Calculated properties

With LDA, we obtain for a neutral As vacancy in Ga2AlP2As (P3m1) (24-atom cell, from the pure elements) (remark: doubtful: it includes the strain energy of another functional's geometry) a formation energy E$_{f}$ of 3.73 eV.
Calculations on Cr1 Se2 Ti1(11$\bar{2}$0) surface (P$\bar{3}$m1) (d$_{slab}$ = 7.1 Å) with PET-OMat-S (machine-learned potential) yield a γ$_{surf}$ of 0.51 J m-2.
With PBEsol, we obtain for Ge3 S1 Se1 Te1(11$\bar{2}$0) surface (P3m1) (d$_{slab}$ = 7.9 Å) a valence band maximum below the vacuum level of 4.77 eV.
With optB88-vdW, we obtain for an ultrathin sheet of Mo1 Te4 W1 (Pmmn) (thickness 1 layer) a valence band maximum below the vacuum level of 4.28 eV.
Calculations on a neutral vacant Mo site (Va$_\text{Mo}$) in Mo1 Nb1 S2 Se2 (P$\bar{6}$m2) (pure-element reservoirs, 24-atom supercell) with rev-vdW-DF2 yield a formation energy E$_{f}$ of 5.10 eV.
Calculations on AlIn3P2As2 (Pm) with PBEsol yield a formation energy from the elements of -0.27 eV atom⁻¹.
Calculations on rutile VO2 (P42/mnm) with LDA yield a net magnetization of 0.29 μB/atom.
Calculations on S5 Se3 Sn2 Zr2 (Pm) with LDA yield a calculated E$_{g}$ of 0.00 eV.
Calculations on a F atom occupying an O lattice site (F$_\text{O}$) in Al1 H1 O2 (Pa$\bar{3}$) (substitution level 1/16) with r2SCAN+rVV10 yield a net magnetic moment of the simulation cell (spin only) of 1 μ_B and a maximum spin magnetic moment on a single atom of 0.118 μ_B.
With RPBE, we obtain for an In atom occupying a Cd lattice site (In$_\text{Cd}$) in B2 SrCd (In doping level: 6.25%) an average DOS within approximately ±0.4 eV of the Fermi level of 0.684 states/eV per atom.
Calculations on an ultrathin sheet of S3 Se2 Sn4 Te3 with PBE (remark: doubtful: it includes the strain energy of another functional's geometry) yield a mixing enthalpy ΔH$_{mix}$ with respect to Sn$_{2}$S$_{3}$Se and Sn$_{2}$Te$_{3}$Se in the same 2D structure of 18.99 meV per atom.
Calculations on N3 Nb1 Ti1 Zr1(010) surface (Imm2) (d$_{slab}$ = 8.8 Å) with r2SCAN yield a γ$_{surf}$ of 1.49 J m-2.
With PET-OMat-S (machine-learned potential), we obtain for Zn2Cd6S3Se5 (Cm) a θ$_{D}$ from elastic constants of 211.2 K.
Calculations on an ultrathin sheet of Ga1 Se3 Y1 (P3m1) (thickness 1 layer) with PBE+D3(BJ) (remark: doubtful: the gap is so narrow that the bands may be crossed or inverted) yield a calculated smallest direct gap of 0.074 eV.
Calculations on As6 Ga5 In1(010) surface (Cm) (d$_{slab}$ = 18.6 Å) with LDA (remark: doubtful: the result may owe much to the strain of another method's geometry) yield a calculated smallest direct gap of 0.416 eV.
With LDA, we obtain for a neutral Ge vacancy in SnSi3Ge4 (P-43m) (32-atom cell) an average nearest-neighbor outward relaxation at the defect site of -0.432 angstrom and a displacement d$_{max}$ of the most displaced host atom of 1.480 angstrom.